Computed values

PBEsol on HSE06 geometries predicts that an aluminum–iron defect pair (Al_{Ga}–Fe_{Ga}) in beta-Ga2O3 (space group C2/m, #12) (charge 0, spin 5/2, on the Ga site with 6 O at a mean 2.00 Å and the Ga site with 6 O at a mean 2.00 Å, about C1 symmetry, nucleus: O with 2 Ga at 1.83 to 1.95 Å and 1 Fe at 1.96 Å, 1.96 Å from the atom with the most spin) has an isotropic ¹⁷O hyperfine coupling a of -13.2 MHz, an axial ¹⁷O hyperfine coupling b (A∥ = a + 2b) of -2.15 MHz, a quadrupole coupling eQVzz/h of ¹⁷O of 4.01 MHz and a net spin on the atom (in its Voronoi cell) of 0.176 electrons.

r2SCAN on HSE06 geometries gives a sodium–vacancy defect pair (Na_{Mg}–V_{Mg}) in MgO (charge +1, spin 2, about C2v symmetry, nucleus: O with 6 Mg at 2.07 to 2.14 Å, 2.81 Å from the atom with the most spin, mean of 2 alike) (remark: in a test radical the isotropic part was over 25% off the all-electron value) an isotropic ¹⁷O hyperfine coupling a of -2.51 MHz and an axial ¹⁷O hyperfine coupling b (A∥ = a + 2b) of -3.06 MHz.

HSE06 predicts that chromium at the aluminum position (Cr_{Al}) in corundum (Al2O3) (charge +1, spin 1, about C1 symmetry, nucleus: O with 1 Cr at 1.85 Å and 3 Al at 1.89 to 2.03 Å, 1.85 Å from the atom with the most spin) has an isotropic ¹⁷O hyperfine coupling a of 2.89 MHz, an axial ¹⁷O hyperfine coupling b (A∥ = a + 2b) of -3.32 MHz, a quadrupole coupling eQVzz/h of ¹⁷O of -2.94 MHz, a field-gradient asymmetry η of 0.79, a net spin on the atom (in its Voronoi cell) of 0.009 electrons and a net s spin on the atom (in its PAW sphere) of -0.001 electrons.

DD-PBE0 on HSE06 geometries gives Ag on Zn's site next to Al on Zn's site in wurtzite ZnO (space group P63mc) (charge +1, spin 1/2, about C1 symmetry, nucleus: O with 3 Zn at 1.94 to 1.99 Å and 1 Ag at 2.13 Å, 2.13 Å from the atom with the most spin) an isotropic ¹⁷O hyperfine coupling a of -12.8 MHz, an axial ¹⁷O hyperfine coupling b (A∥ = a + 2b) of -16.9 MHz, a quadrupole coupling eQVzz/h of ¹⁷O of -1.36 MHz and a net spin on the atom (in its Voronoi cell) of 0.098 electrons.

r2SCAN on HSE06 geometries gives Ga on Si's site next to interstitial K in alpha-quartz SiO2 (space group P3221) (charge +1, spin 1/2, about C1 symmetry, nucleus: O with 1 Si at 1.69 Å and 1 Ga at 1.93 Å, with the most spin) (remark: HSE06, which gave the structure, may spread the hole too far; in a test radical the isotropic part was over 25% off the all-electron value) an isotropic ¹⁷O hyperfine coupling a of -76.0 MHz and an axial ¹⁷O hyperfine coupling b (A∥ = a + 2b) of -96.1 MHz.

DD-PBE0 on HSE06 geometries predicts that a nitrogen–silicon defect pair (N_{O}–Si_{Hf}) in HfSiO4 (space group I41/amd, #141) (charge 0, spin 1/2, about Cs symmetry, nucleus: O with 1 Si at 1.63 Å and 2 Hf at 2.12 to 2.28 Å, 2.92 Å from the atom with the most spin, mean of 2 alike) has an isotropic ¹⁷O hyperfine coupling a of -1.03 MHz, an axial ¹⁷O hyperfine coupling b (A∥ = a + 2b) of -1.87 MHz, a quadrupole coupling eQVzz/h of ¹⁷O of -3.13 MHz and a net spin on the atom (in its Voronoi cell) of 0.009 electrons.

PBEsol on HSE06 geometries gives a tin–tungsten defect pair (Sn_{Hf}–W_{Hf}) in monoclinic HfO2 (space group P21/c, #14) (charge -1, spin 1/2, about C1 symmetry, nucleus: O with 2 Hf at 2.01 to 2.09 Å and 1 Sn at 2.09 Å, 3.85 Å from the atom with the most spin) (remark: this charge is never the stable one; may be spin-contaminated) an isotropic ¹⁷O hyperfine coupling a of 40.4 MHz, an axial ¹⁷O hyperfine coupling b (A∥ = a + 2b) of 5.33 MHz, a quadrupole coupling eQVzz/h of ¹⁷O of -2.42 MHz and a net spin on the atom (in its Voronoi cell) of -0.036 electrons.

HSE06 gives a scandium–vacancy defect pair (Sc_{Hf}–V_{O}) in ordered Hf0.5Zr0.5O2 (space group Pc, #7) (polar orthorhombic phase, Hf and Zr in alternate (001) planes, charge +2, spin 1/2, on the O site with 2 Hf and 1 Zr at a mean 2.11 Å, about C1 symmetry, nucleus: O with 2 Hf at 2.14 to 2.21 Å and 2 Zr at 2.20 to 2.22 Å, 2.72 Å from the atom with the most spin) an isotropic ¹⁷O hyperfine coupling a of -2.21 MHz, an axial ¹⁷O hyperfine coupling b (A∥ = a + 2b) of -3.73 MHz, a quadrupole coupling eQVzz/h of ¹⁷O of -1.65 MHz, a field-gradient asymmetry η of 0.37, a net spin on the atom (in its Voronoi cell) of 0.018 electrons and a net p spin on the atom (in its PAW sphere) of 0.017 electrons.

r2SCAN on HSE06 geometries predicts that chromium at the zirconium position (Cr_{Zr}) in monoclinic ZrO2 (space group P21/c, #14) (charge -2, spin 2, about C1 symmetry, nucleus: O with 3 Zr at 2.06 to 2.15 Å, 3.32 Å from the atom with the most spin) (remark: in a test radical the isotropic part was over 25% off the all-electron value) has an isotropic ¹⁷O hyperfine coupling a of -1.57 MHz and an axial ¹⁷O hyperfine coupling b (A∥ = a + 2b) of -0.58 MHz.

HSE06 predicts that cadmium at the germanium position (Cd_{Ge}) in tetragonal GeO2 (charge -1, spin 1/2, about D2h symmetry, nucleus: O with 2 Ge at 1.83 to 1.85 Å and 1 Cd at 2.07 Å, 2.07 Å from the atom with the most spin, mean of 4 alike) has an isotropic ¹⁷O hyperfine coupling a of -42.1 MHz, an axial ¹⁷O hyperfine coupling b (A∥ = a + 2b) of -30.9 MHz, a quadrupole coupling eQVzz/h of ¹⁷O of 8.48 MHz, a field-gradient asymmetry η of 0.33, a net spin on the atom (in its Voronoi cell) of 0.179 electrons and a net s spin on the atom (in its PAW sphere) of 0.006 electrons.

HSE06 predicts that a zirconium–vacancy defect pair (Zr_{In}–V_{In}) in bixbyite In2O3 (charge -1, spin 1/2, on the In site with 6 O at a mean 2.18 Å and the In site with 6 O at a mean 2.19 Å, about C1 symmetry, nucleus: O with 4 In at 2.16 to 2.22 Å, 2.66 Å from the atom with the most spin) (remark: this charge is never the stable one) has an isotropic ¹⁷O hyperfine coupling a of -6.52 MHz, an axial ¹⁷O hyperfine coupling b (A∥ = a + 2b) of -10.2 MHz, a net spin on the atom (in its Voronoi cell) of 0.055 electrons, a net s spin on the atom (in its PAW sphere) of 0.001 electrons and a net p spin on the atom (in its PAW sphere) of 0.051 electrons.

DD-PBE0 on HSE06 geometries gives technetium at the titanium position (Tc_{Ti}) in rutile TiO2 (space group P42/mnm, #136) (charge 0, spin 3/2, about D2h symmetry, nucleus: O with 2 Ti at 1.95 Å and 1 Tc at 2.00 Å, 2.0 Å from the atom with the most spin, mean of 2 alike) an isotropic ¹⁷O hyperfine coupling a of 1.82 MHz, an axial ¹⁷O hyperfine coupling b (A∥ = a + 2b) of 1.49 MHz, a quadrupole coupling eQVzz/h of ¹⁷O of -2.77 MHz and a net spin on the atom (in its Voronoi cell) of 0.067 electrons.

PBEsol on HSE06 geometries predicts that an oxygen–vacancy defect pair (O_{P}–V_{Ga}) in GaP (charge -1, spin 1/2, about C1 symmetry, nucleus: O with 3 Ga at 1.99 Å, part of the defect, 4.23 Å from the atom with the most spin) has an isotropic ¹⁷O hyperfine coupling a of 0.05 MHz, an axial ¹⁷O hyperfine coupling b (A∥ = a + 2b) of -0.32 MHz, a quadrupole coupling eQVzz/h of ¹⁷O of 7.24 MHz and a net spin on the atom (in its Voronoi cell) of 0.003 electrons.

HSE06 predicts that a nitrogen–phosphorus defect pair (N_{O}–P_{Si}) in zircon (ZrSiO4) (charge -1, spin 1/2, about C1 symmetry, nucleus: O with 1 Si at 1.61 Å and 2 Zr at 2.19 to 2.21 Å, 2.21 Å from the atom with the most spin) (remark: this charge is never the stable one) has an isotropic ¹⁷O hyperfine coupling a of 6.35 MHz, an axial ¹⁷O hyperfine coupling b (A∥ = a + 2b) of -1.66 MHz, a net spin on the atom (in its Voronoi cell) of 0.040 electrons, a net s spin on the atom (in its PAW sphere) of -0.001 electrons and a net p spin on the atom (in its PAW sphere) of 0.001 electrons.

r2SCAN on HSE06 geometries gives Mn on La's site in hexagonal La2O3 (space group P-3m1) (charge +1, spin 3/2, about Cs symmetry, nucleus: O with 1 Mn at 1.76 Å and 3 La at 2.41 to 2.44 Å, 1.76 Å from the atom with the most spin) (remark: this charge is never the stable one; in a test radical the isotropic part was over 25% off the all-electron value) an isotropic ¹⁷O hyperfine coupling a of -3.09 MHz and an axial ¹⁷O hyperfine coupling b (A∥ = a + 2b) of 5.83 MHz.

HSE06 predicts that Tc on Ti's site in tetragonal SrTiO3 (space group I4/mcm) (charge +2, spin 1/2, about C1 symmetry, nucleus: O with 1 Tc at 1.97 Å, 1 Ti at 1.98 Å and 2 Sr at 2.71 to 2.75 Å, 1.97 Å from the atom with the most spin) (remark: some of the distortion may be the host's own) has an isotropic ¹⁷O hyperfine coupling a of -2.73 MHz, an axial ¹⁷O hyperfine coupling b (A∥ = a + 2b) of -9.23 MHz, a quadrupole coupling eQVzz/h of ¹⁷O of -3.10 MHz, a field-gradient asymmetry η of 0.28, a net spin on the atom (in its Voronoi cell) of 0.059 electrons and a net s spin on the atom (in its PAW sphere) of 0.001 electrons.